Simulation summary

* hydroxylated monoclinic ZrO2(-111) with 4.5×10¹⁴ cm⁻² bridging OH groups, reaction O-H* + AlMe2Cl → O-AlMeCl* + CH4 (first ligand exchange), 1.33 nm² supercell: ωB97M-V//r2SCAN+rVV10 (remark: r2SCAN+rVV10 missed its lab check on barriers; a lower path may exist) E_a from the adsorbed state 0.91 eV
* amorphous HfO2 with a surface fluorine density of 6.7 nm⁻², C atom (bonded to 3 F and C; one of 2 alike) of intact adsorbed hexafluoroacetylacetone (enol), adsorbed at an areal density of 0.84/nm²: r2SCAN ΔSCF on r2SCAN+rVV10 geometries (remark: not checked against measurements; one small patch, and a learned potential made the glass; the surface is metastable, as it has a lower form; a bond of the surface opens) core-level C 1s binding-energy shift relative to C bonded to 3 F and C in gaseous Hhfac, a mean over 2 such atoms -1.37 eV, initial-state part of the C 1s shift (relative to C bonded to 3 F and C in gaseous Hhfac, a mean over 2 such atoms) -0.08 eV, final-state (screening) part of the C 1s shift (relative to C bonded to 3 F and C in gaseous Hhfac, a mean over 2 such atoms) -1.29 eV
* adsorbate-free α-quartz SiO2(0001) slab capped by siloxane linkages, reaction Ta(NMe2)5 → Ta(NMe2)4* + NMe2* (dissociative adsorption), cell area 1.44 nm²: r2SCAN+rVV10 (remark: another bond may react more easily; may be largely strain) change in the cell's outward dipole with the products adsorbed, from the surface before the step 0.71 e Å
* β-silicon nitride, vacancy-O pair (Va_N–O_N), N sites: CN = 3 to Si, d_avg = 1.73 Å, and CN = 3 to Si, d_avg = 1.74 Å, M = 0 μB (q = -2), 1 μB (q = -3): DD-r2SCAN (remark: such values missed their lab check) luminescence band width at 0 K for capture of a hole by the defect with charge -3 0.58 eV
* t-ZrO2:Ho (P42/nmc) with 18.8% Ho on the cation sublattice and 4.69% charge-compensating V_O on the O sublattice, fully relaxed, single Zr26Ho6O61 SQS: r2SCAN+rVV10 (remark: this method missed its lab check; the polar phase is strongly distorted; a more distorted form of the stress-free polar phase is lower; nearer to cubic than to tetragonal) energy above the polar orthorhombic phase (Pca2_1) -73.7 meV per formula unit
* gaseous CH2I2, name: diiodomethane: G0W0@ωB97X-D3(BJ)//ωB97X-D3(BJ) ionisation energy of occupied level 7, counted from the highest, degenerate levels grouped 16.1 eV, ionisation energy of occupied level 8, counted from the highest, degenerate levels grouped 20.0 eV
* bare (111) slab of bixbyite-phase In2O3, O atom (bonded to H and C, and to In of the surface; donating an H bond to O) of intact adsorbed iPrOH, adsorbed at an areal density of 0.56/nm²: r2SCAN ΔSCF on r2SCAN+rVV10 geometries (remark: not checked against measurements) O 1s binding energy shift referenced to the O bonded to H and C in gas-phase isopropyl alcohol -0.58 eV, initial-state part of the O 1s shift (relative to O bonded to H and C in gaseous iPrOH) 1.47 eV, final-state (screening) part of the O 1s shift (relative to O bonded to H and C in gaseous iPrOH) -2.05 eV
* rock-salt magnesium oxide, Sc-Li pair (Sc_Mg–Li_Mg), ground-state configuration in each charge state: HSEsol (remark: one charge would lose its carrier to a band; not checked against measurements) transition level ε(+1/0) measured from the VBM -0.04 eV, dε(+1/0)/dP, referenced to the VBM -8 meV/GPa, d(E_C − E_T)/dp, +1/0 level 71 meV/GPa
* C-type yttrium oxide, Si-on-Y substitution, Y site in a shell of 6 O, mean radius 2.28 Å, charge states -1 and -2 with net moments of 0 μB and 1 μB respectively, the -1 state being metastable: HSE06 (remark: it has rearranged away from the named sites) transition level ε(-1/-2) measured from the VBM 4.81 eV, transition level ε(-1/-2) measured down from the CBM 0.84 eV
* the aqueous cleavage of the Si-Si bond of SiH3-SiH3 (a cluster model of silicon) by HF2⁻, 2 further explicit waters, etchant at 1 mol/L, associative path: ωB97M-V/SMD//B3LYP-D4 (remark: this method missed its lab check) electronic energy ΔE of the prereaction complex referenced to the free reactants -12.1 kJ/mol, ΔE‡_el (separated reactants → TS1, Si-F bond formation) 17.7 kJ/mol, ΔE_el (separated reactants → INT1 adduct) 14.8 kJ/mol, E_elec rel. to isolated reactants (2nd intermediate, bond broken, new group on centre) 49.6 kJ/mol, electronic energy of the third transition state relative to the separated reactants (Si-F forms and 3 H transfers) 52.1 kJ/mol, electronic energy of the product complex relative to the isolated reactants -125.2 kJ/mol
* breakdown of Al(C2H5)Cl2 already adsorbed on Al/Ru-terminated RuAl(110) into AlCl2* and C2H5*: harmonic transition-state theory on optB88-vdW//rev-vdW-DF2 (remark: the same calculation in rev-vdW-DF2 missed its lab check on barriers) decadic logarithm of the forward rate coefficient in s⁻¹ at 200 °C 8.1, decadic logarithm of the forward rate coefficient in s⁻¹ at 300 °C 9.0, decadic logarithm of the forward rate coefficient in s⁻¹ at 400 °C 9.6, log10 k_b (s⁻¹ per site, unit coverages) at 300 °C 10.5, log10 of the reaction probability per incident gas molecule at 300 °C 0.0
* cleavage of the Si–Si bond in the Si cluster model SiH2(SiH3)-SiH3 by aqueous F⁻, extra explicit waters: 4, etchant: 1 M, mechanism: associative: ωB97M-V/C-PCM//B3LYP-D4 (remark: this method missed its lab check; the change with temperature is unreliable) common logarithm of the transition-state theory (TST) rate per bond per second in 1 molar etchant at 80 °C -3.7
* cleavage of the Si–N bond of the silicon nitride cluster model Si(OH)3-NH2 by HF in aqueous solution, extra explicit waters: 2, etchant: 1 M, mechanism: associative: LC-ωPBE-D3(BJ)/SMD//B3LYP-D4 (remark: this method missed its lab check) ΔG(separated reactants → reactant complex) at 25 °C 2.0 kJ/mol, ΔG‡(TS1) vs. separated reactants (Si–F formation, 25 °C) 21.2 kJ/mol, ΔG(separated reactants → intermediate adduct) at 25 °C -43.0 kJ/mol, ΔG of TS2 vs. separated reactants (Si–N cleavage, 25 °C) -16.2 kJ/mol, product-complex free energy at 25 °C, referenced to the free reactants -47.7 kJ/mol
* a shorted capacitor of polar (Pca21) Hf0.5Zr0.5O2 (111) between Pt(111) electrodes, 6 cation planes thick, ordered alloy, fcc Pt strained to fit the film, abrupt single-domain model, polarization counted from cubic fluorite, with 1 O added for each outermost cation at its top interface: RPBE on r2SCAN+rVV10 geometries (remark: not checked against measurements; an electrode reconstructed) shift in the average of the top and bottom electron barriers on switching the polarization from down to up 0.23 eV
* diamond cubic silicon, C-Sb pair (C_i–Sb_Si), net magnetization 0 μB (q = +1), 1 μB (q = 0): HSE06 (remark: such values missed their lab check) PL band width W(0 K) for electron capture by the +1 state 0.05 eV, luminescence band width at 0 K for capture of a hole by the defect with charge 0 0.14 eV
* SiC (silicon carbide) (F-43m, No. 216), shear plane (001), shear direction [110], remaining stresses zero: r2SCAN true stress in shear at 1.4% strain 3.68 GPa, true stress in shear at 3.5% strain 9.16 GPa, true stress in shear at 7% strain 18.0 GPa, true stress in shear at 10.5% strain 26.4 GPa, true stress in shear at 14% strain 34.0 GPa, true stress in shear at 17.5% strain 40.7 GPa